Calculated properties

compound	space group	functional	rigidity modulus [GPa]	Young's modulus E [GPa]
rhombohedral K₂Sr(SeO₄)₂	R3̄m	r2SCAN meta-GGA	22	57